Relaxed structures from a DFT study of Ru(acac)2(CO)2 adsorbed on Al-terminated RuAl(100) precovered with 1.9 acac per nm²

They can include metastable forms and reference structures, such as a clean host or a free molecule. Learned potentials proposed many of the starting structures, and made any amorphous part.

A slab (Al72C27H35O12Ru55), relaxed in rev-vdW-DF2 with the first 72 atoms held:
201
Lattice="12.6974 0 0 0 12.6974 0 0 0 30" pbc="T T F"
Al 0 0 6
Al 4.233 0 6
Al 8.465 0 6
Al 2.116 2.116 6
Al 6.349 2.116 6
Al 10.581 2.116 6
Al 0 4.233 6
Al 4.233 4.233 6
Al 8.465 4.233 6
Al 2.116 6.349 6
Al 6.349 6.349 6
Al 10.581 6.349 6
Al 0 8.465 6
Al 4.233 8.465 6
Al 8.465 8.465 6
Al 2.116 10.581 6
Al 6.349 10.581 6
Al 10.581 10.581 6
Ru 2.116 0 7.496
Ru 6.349 0 7.496
Ru 10.581 0 7.496
Ru 0 2.116 7.496
Ru 4.233 2.116 7.496
Ru 8.465 2.116 7.496
Ru 2.116 4.233 7.496
Ru 6.349 4.233 7.496
Ru 10.581 4.233 7.496
Ru 0 6.349 7.496
Ru 4.233 6.349 7.496
Ru 8.465 6.349 7.496
Ru 2.116 8.465 7.496
Ru 6.349 8.465 7.496
Ru 10.581 8.465 7.496
Ru 0 10.581 7.496
Ru 4.233 10.581 7.496
Ru 8.465 10.581 7.496
Al 0 0 8.993
Al 4.233 0 8.993
Al 8.465 0 8.993
Al 2.116 2.116 8.993
Al 6.349 2.116 8.993
Al 10.581 2.116 8.993
Al 0 4.233 8.993
Al 4.233 4.233 8.993
Al 8.465 4.233 8.993
Al 2.116 6.349 8.993
Al 6.349 6.349 8.993
Al 10.581 6.349 8.993
Al 0 8.465 8.993
Al 4.233 8.465 8.993
Al 8.465 8.465 8.993
Al 2.116 10.581 8.993
Al 6.349 10.581 8.993
Al 10.581 10.581 8.993
Ru 2.116 0 10.489
Ru 6.349 0 10.489
Ru 10.581 0 10.489
Ru 0 2.116 10.489
Ru 4.233 2.116 10.489
Ru 8.465 2.116 10.489
Ru 2.116 4.233 10.489
Ru 6.349 4.233 10.489
Ru 10.581 4.233 10.489
Ru 0 6.349 10.489
Ru 4.233 6.349 10.489
Ru 8.465 6.349 10.489
Ru 2.116 8.465 10.489
Ru 6.349 8.465 10.489
Ru 10.581 8.465 10.489
Ru 0 10.581 10.489
Ru 4.233 10.581 10.489
Ru 8.465 10.581 10.489
Al 4.232 0.038 11.976
Al 8.486 0 11.989
Al 2.113 2.124 11.996
Al 6.345 2.118 11.972
Al 10.596 2.106 11.975
Al 0.018 4.222 11.979
Al 4.231 4.229 11.993
Al 8.467 4.218 11.959
Al 2.125 6.34 11.977
Al 10.596 6.327 11.953
Al 6.326 6.362 11.966
Al 4.221 8.431 11.973
Al 0.003 8.471 11.973
Al 8.451 8.484 11.963
Al 2.081 10.584 11.961
Al 6.364 10.578 11.962
Al 10.573 10.598 11.968
Al 0.004 12.695 11.99
Ru 8.455 6.351 13.427
Ru 4.206 10.572 13.378
Ru 2.127 0.004 13.528
Ru 10.607 0.035 13.545
Ru 8.503 2.137 13.532
Ru 10.555 4.206 13.5
Ru 6.366 4.266 13.477
Ru 4.258 6.359 13.549
Ru 12.682 6.375 13.51
Ru 10.559 8.433 13.455
Ru 2.094 8.486 13.538
Ru 6.343 8.475 13.504
Ru 0.007 10.572 13.53
Ru 8.426 10.565 13.543
Ru 6.362 12.678 13.484
Ru 4.217 2.12 13.589
Ru 12.696 2.082 13.566
Ru 2.169 4.208 13.575
Al 6.372 2.115 14.737
Al 12.693 4.235 14.721
Al 2.123 6.361 14.748
Al 10.565 10.567 14.708
Al 10.539 6.299 14.845
Al 8.434 4.286 14.931
Al 8.466 8.423 14.914
Al 4.243 8.523 14.901
Al 2.128 10.613 14.894
Al 6.28 10.569 14.941
Al 4.271 12.62 14.889
Al 8.466 12.686 14.881
Al 2.108 2.089 14.99
Al 10.58 2.139 15.018
Al 4.35 4.267 14.969
Al 6.389 6.412 14.955
Al 12.603 8.487 14.955
Al 0.027 12.662 14.981
O 8.378 4.667 16.649
O 8.468 8.063 16.639
O 4.407 11.935 16.57
O 8.724 0.223 16.66
O 11.96 8.258 16.745
O 2.165 10.31 16.701
C 5.254 10.756 16.746
O 2.286 1.896 16.795
O 10.62 2.42 16.849
O 4.697 4.595 16.821
O 0.132 12.602 16.776
C 6.479 6.242 17.028
C 4.395 9.497 16.995
C 10.348 6.458 17.069
C 11.623 7.048 17.133
H 1.017 6.455 17.209
C 3.026 9.544 17.305
H 10.396 5.412 17.392
C 8.948 7.024 17.435
H 12.549 5.114 17.462
C 5.322 5.487 17.496
C 7.931 5.701 17.456
H 6.433 7.22 17.54
H 8.656 10.504 17.538
C 0.047 6.18 17.647
H 4.937 8.771 17.618
H 10.415 10.698 17.612
C 9.372 12.541 17.703
H 6.706 11.862 17.922
C 6.093 10.953 18.002
C 9.455 11.081 18.011
C 0.558 12.529 17.997
Ru 3.543 0.665 18.107
C 1.993 1.982 18.141
C 10.497 2.033 18.071
H 0.023 10.453 18.119
C 5.104 1.644 18.215
H 1.381 8.507 18.221
H 6.755 10.087 18.151
O 6.1 2.224 18.391
H 2.85 3.903 18.352
C 2.452 8.671 18.384
C 10.021 0.788 18.503
H 1.077 3.891 18.543
H 2.983 7.715 18.451
C 1.269 0.834 18.67
H 0.121 6.319 18.742
C 2.005 3.34 18.763
H 11.009 4.001 18.765
H 7.3 4.176 18.842
H 3.634 5.802 18.809
C 9.093 7.635 18.846
H 9.766 8.499 18.761
C 0.144 11.314 18.788
C 7.88 5.106 18.876
C 4.731 5.764 18.853
H 5.45 11.046 18.896
C 11.039 2.966 19.122
H 9.47 10.892 19.095
H 8.896 4.844 19.204
H 8.117 7.994 19.21
H 12.087 2.703 19.333
H 5.131 6.679 19.306
H 11.877 11.511 19.281
H 2.583 9.182 19.355
H 10.254 0.51 19.532
H 4.992 4.913 19.506
H 7.442 5.785 19.619
H 9.516 6.939 19.581
H 0.878 11.074 19.567
C 3.897 0.071 19.8
H 1.247 0.764 19.762
H 2.109 3.264 19.855
H 10.473 2.882 20.06
O 4.038 12.442 20.914

A slab (Al72C27H35O12Ru55), relaxed in rev-vdW-DF2 with the first 72 atoms held:
201
Lattice="12.6974 0 0 0 12.6974 0 0 0 30" pbc="T T F"
Al 0 0 6
Al 4.233 0 6
Al 8.465 0 6
Al 2.116 2.116 6
Al 6.349 2.116 6
Al 10.581 2.116 6
Al 0 4.233 6
Al 4.233 4.233 6
Al 8.465 4.233 6
Al 2.116 6.349 6
Al 6.349 6.349 6
Al 10.581 6.349 6
Al 0 8.465 6
Al 4.233 8.465 6
Al 8.465 8.465 6
Al 2.116 10.581 6
Al 6.349 10.581 6
Al 10.581 10.581 6
Ru 2.116 0 7.496
Ru 6.349 0 7.496
Ru 10.581 0 7.496
Ru 0 2.116 7.496
Ru 4.233 2.116 7.496
Ru 8.465 2.116 7.496
Ru 2.116 4.233 7.496
Ru 6.349 4.233 7.496
Ru 10.581 4.233 7.496
Ru 0 6.349 7.496
Ru 4.233 6.349 7.496
Ru 8.465 6.349 7.496
Ru 2.116 8.465 7.496
Ru 6.349 8.465 7.496
Ru 10.581 8.465 7.496
Ru 0 10.581 7.496
Ru 4.233 10.581 7.496
Ru 8.465 10.581 7.496
Al 0 0 8.993
Al 4.233 0 8.993
Al 8.465 0 8.993
Al 2.116 2.116 8.993
Al 6.349 2.116 8.993
Al 10.581 2.116 8.993
Al 0 4.233 8.993
Al 4.233 4.233 8.993
Al 8.465 4.233 8.993
Al 2.116 6.349 8.993
Al 6.349 6.349 8.993
Al 10.581 6.349 8.993
Al 0 8.465 8.993
Al 4.233 8.465 8.993
Al 8.465 8.465 8.993
Al 2.116 10.581 8.993
Al 6.349 10.581 8.993
Al 10.581 10.581 8.993
Ru 2.116 0 10.489
Ru 6.349 0 10.489
Ru 10.581 0 10.489
Ru 0 2.116 10.489
Ru 4.233 2.116 10.489
Ru 8.465 2.116 10.489
Ru 2.116 4.233 10.489
Ru 6.349 4.233 10.489
Ru 10.581 4.233 10.489
Ru 0 6.349 10.489
Ru 4.233 6.349 10.489
Ru 8.465 6.349 10.489
Ru 2.116 8.465 10.489
Ru 6.349 8.465 10.489
Ru 10.581 8.465 10.489
Ru 0 10.581 10.489
Ru 4.233 10.581 10.489
Ru 8.465 10.581 10.489
Al 4.238 -0.001 11.962
Al 2.115 2.11 11.967
Al 6.349 2.112 11.975
Al 10.578 2.138 11.966
Al 4.233 4.238 11.965
Al 8.473 4.226 11.965
Al 12.694 4.229 11.977
Al 2.109 6.345 11.958
Al 6.353 6.356 11.962
Al 10.589 6.359 11.974
Al 4.242 8.46 11.968
Al 8.457 8.466 11.977
Al 12.689 8.45 11.98
Al 2.114 10.591 11.969
Al 6.357 10.591 11.989
Al 10.58 10.583 11.974
Al 0.003 12.692 11.956
Al 8.452 12.685 11.965
Ru 2.115 -0.001 13.503
Ru 6.354 0.001 13.535
Ru 0.02 2.126 13.528
Ru 4.231 2.146 13.503
Ru 8.438 2.118 13.538
Ru 2.121 4.2 13.508
Ru 6.329 4.219 13.527
Ru 4.232 6.343 13.5
Ru 12.677 6.333 13.526
Ru 8.493 6.364 13.489
Ru 2.121 8.491 13.484
Ru 6.341 8.503 13.538
Ru 10.57 8.514 13.528
Ru 0.005 10.545 13.525
Ru 4.229 10.555 13.51
Ru 10.568 12.689 13.47
Ru 10.61 4.259 13.569
Ru 8.473 10.529 13.557
Al 10.581 2.098 14.736
Al 8.461 4.263 14.749
Al 2.109 6.353 14.717
Al 6.356 6.359 14.735
Al 4.228 12.695 14.732
Al 12.693 12.684 14.741
Al 8.463 12.684 14.777
Al 2.143 2.096 14.928
Al 6.307 2.112 14.941
Al 4.211 4.25 14.933
Al 10.594 6.408 14.893
Al 0.066 8.434 14.926
Al 4.215 8.445 14.907
Al 2.124 10.588 14.926
Al 0.049 4.226 14.952
Al 8.391 8.389 14.972
Al 6.283 10.599 14.992
Al 10.656 10.653 14.965
H 8.489 10.547 16.245
H 10.569 8.535 16.302
O 2.453 1.876 16.722
O 6.041 2.366 16.734
O 0.341 3.886 16.741
O 3.961 4.419 16.737
O 0.174 8.045 16.739
O 4.03 8.47 16.684
O 2.107 10.591 16.727
O 10.8 10.926 16.737
O 8.271 8.057 16.773
O 6.193 10.767 16.819
C 10.586 7.742 17.056
C 8.479 11.071 17.21
H 10.579 2.954 17.467
C 11.9 7.551 17.476
H 8.464 3.149 17.655
H 8.959 5.535 17.667
C 9.242 7.662 17.683
C 7.152 11.158 17.664
C 9.841 11.169 17.704
C 6.37 2.988 17.817
C 12.656 3.175 17.753
C 2.027 1.758 17.927
C 4.008 8.672 17.949
C 4.311 4.424 17.969
C 2.046 10.23 17.959
H 10.384 0.517 18.059
C 11.256 3.382 18.234
H 11.012 4.45 18.291
H 12.662 10.393 18.252
H 3.273 0.073 18.385
H 7.939 1.628 18.378
C 0.79 2.247 18.392
C 7.736 2.708 18.362
H 0.291 5.976 18.414
C 8.842 6.377 18.38
H 5.301 7.022 18.374
C 5.511 3.878 18.472
H 2.966 6.024 18.464
H 6.036 8.612 18.514
H 6.135 0.107 18.561
C 3 9.416 18.586
H 0.845 11.869 18.617
C 10.255 12.282 18.643
H 7.787 6.426 18.679
C 12.361 6.834 18.703
C 5.109 8.046 18.729
C 0.885 10.774 18.727
Ru 8.932 9.446 18.82
C 2.95 1.017 18.852
C 3.338 5.086 18.904
C 6.623 11.865 18.88
H 3.86 1.625 18.997
H 2.465 4.421 19.024
H 11.211 12.055 19.132
H 11.051 2.885 19.191
H 9.449 6.175 19.273
H 11.534 6.501 19.34
H 0.298 7.521 19.286
H 0.454 1.877 19.362
H 7.902 3.148 19.353
H 5.848 11.249 19.36
H 9.506 12.463 19.427
H 5.789 4.17 19.486
H 7.402 12.09 19.619
H 2.951 9.349 19.673
H 2.499 0.817 19.832
H 4.938 8.055 19.811
H 0.895 10.497 19.787
H 3.769 5.279 19.895
C 10.381 9.344 19.936
C 7.833 8.658 20.14
O 11.261 9.342 20.713
O 7.31 8.354 21.142
